DFT results

Formula  Case  Functional  Remark  Hf 4f7/2 core-level binding energy (CLBE, from the surface's pre-adsorption vacuum level, aligned to one measured peak) [eV]
fluorinated monoclinic HfO2(-111) surface (18.3 F/nm²)  surface Hf atom (bonded to 3 O and 4 F, and to N of the adsorbate; 2.2 Å below the adsorbate-free surface's top heavy atom) beside intact adsorbed N2H4, adsorbed at a surface density of 0.76 × 10¹⁴ per cm²  r2SCAN ΔSCF on r2SCAN+rVV10 geometries  its lab check passed, but had no case like this; the surface is metastable, as it has a lower form; its calibration, in a metal, may not carry over; a bond of the surface opens; less sure for a transition metal in a compound  24.68